| compound | symmetry | method | result |
|---|---|---|---|
| HoOs3IrP12 | R-3 | r2SCAN | mass density 8.18 g/cc; E_hull (compound itself excluded from the hull) 30 meV atom⁻¹ |
| NaAuGe2Cl6 | Pa-3 | r2SCAN | mass density 3.37 g/cc; E_hull (compound itself excluded from the hull) 13 meV atom⁻¹; crystal binding energy relative to isolated atoms 3.10 eV/atom |